Computed values

When O-deficient site (V_O) with 2 H added, close to the a-HfO2/a-SiO2 interface (distance from interface 1 into the amorphous SiO2: 0.8 Å) is calculated with HSE06 (remark: one site in one model; this method missed its lab check), the Fermi-contact term A_iso for Hf-177, atom of highest spin density, q = +1 is 172.7 MHz.
We ran HSE06 on missing O atom near the interface of amorphous La2O3 with amorphous HfO2 (a-HfO2 side, 2.2 Å from interface 2, site with 4 Hf nearest neighbors) (remark: one site in one model; this method missed its lab check) and found that its Fermi-contact term A_iso for Hf-177, atom of highest spin density, q = -1 is 49.3 MHz.